formula  case  theory  remark  iridium vacancy formation energy [eV]  self-interstitial formation energy in Ir [eV]
Ir self-diffusion along the coincidence interface of Ir(111) with β-Si3N4(0001)  matched at 25:3 surface cells, rotated by 30°, Si3N4 strained by 3.2% and 3.2%  RPBE  the same calculation in r2SCAN missed its lab check; an idealized interface  0.25  0.84